Calculated properties

1. CH3 adsorbed on Si-terminated CoSi2(111) carrying 4.0 preadsorbed C5H5 per nm², lateral cell area: 1.49 nm²: rev-vdW-DF2 (remark: the layer has a lower arrangement that the search missed) smallest bond length between C of the adsorbate and Si of the surface 1.91 angstrom, smallest bond length between C of the adsorbate and Co of the surface 2.30 angstrom, smallest bond length between H of the adsorbate and Co of the surface 1.80 angstrom, longest C–H bond in the adsorbed species 1.16 angstrom
2. CH3 adsorbed on the PF3-precovered Si-terminated NiSi2(111) surface (1.7 PF3/nm²), lateral cell area: 1.15 nm²: rev-vdW-DF2 (remark: an adsorbed state may be short-lived) smallest bond length between C of the adsorbate and Si of the surface 1.89 angstrom, adsorbate C–H bond length 1.10 angstrom